DFT results

amorphous InGaZnO4 (cooled at 3 K/ps), O atom (bonded to 2 Ga and 2 Zn; 2.98 Å from the defect) at interstitial H (charge -1; as H on metal; nearest metals Zn at 1.6 Å, Zn at 1.8 Å, Ga at 3.0 Å, Zn at 3.4 Å and Zn at 3.4 Å); HSE06 on r2SCAN geometries (remark: such values missed their lab check; a learned potential made the glass; usually not the lowest form at this charge; includes a lasting rearrangement of the glass); ¹⁷O quadrupole coupling constant (C_Q) 3.42 MHz